- VTeS [P2/m, No. 10], spins ferromagnetic: r²SCAN (remark: doubtful: it includes the strain energy of another functional's geometry) ΔEf -0.74 eV/atom